Calculated properties

Crystal  Space group  System  Theory  Average distance from P to its 6 nearest neighbors [angstrom]  Average distance from As to its 6 nearest neighbors [angstrom]
Po3AsP  #13  2:2 superlattice  r²SCAN+D3(BJ)  2.926  2.984